Zr₆AgZn₅ (No. 71) | DFT (r2SCAN) | ε′(633 nm): 4.1 | imaginary part of the dielectric function at 633 nm: 25
BaCuGa₃ (No. 63) | DFT (r2SCAN) | compression modulus: 59 GPa
Ca₂LaPt₂ (No. 11) | DFT (r2SCAN) | CIELAB lightness L*: 72 | redness (a*): 4 | color parameter b*: 9 | chroma in the CIE L*a*b* colour space: 10
Ti₈Pd₃Ag (No. 123) | DFT (r2SCAN) | CIELAB lightness L*: 82 | redness (a*): -1 | color parameter b*: 2 | chroma in the CIE L*a*b* colour space: 2